Simulation summary

W(110) (clean) vs. a-SiO<sub>2</sub> (4.1 OH nm⁻²), initial uptake of tricarbonyl(trimethylenemethane)ruthenium after the inhibitor (dimethylamino)trimethylsilane (100 Pa; a full layer wherever it stays), under 10 Pa of precursor
functional: transition-state theory on r2SCAN+rVV10 (no better than guessing on published processes)
remark: this method missed its lab check on sticking probabilities; first steps on ideal surfaces, not a film's selectivity; one patch of a glass that a learned potential made; the limits are for a further step that takes 1 s or no time; the reference surface relaxed to a lower form; the slab has a lower form; this approach missed its lab check on selectivity; uptake on SiO2 is rough; uptake on W(110) is rough
lower limit of log10 of the uptake-rate ratio W(110)/SiO<sub>2</sub> at 150 °C: 23.5
lower limit of log10 of the uptake-rate ratio W(110)/SiO<sub>2</sub> at 250 °C: 18.7
upper limit of the log10 uptake-rate ratio W(110)/SiO<sub>2</sub> at 150 °C: 27.1
upper limit of the log10 uptake-rate ratio W(110)/SiO<sub>2</sub> at 250 °C: 23.6